Simulation summary

r²SCAN gives MoPd [Pmma] a volume per atom of 15 Å³/atom.
GGA-PBEsol predicts that potassium sulfide [Fm-3m] (+3% uniaxial strain along [111], other dimensions held) has a mean nearest-neighbour distance of 3.196 Å, a minimum first-shell distance around S of 3.196 Å and a longest S–X distance (X = first-shell neighbor) of 3.259 Å.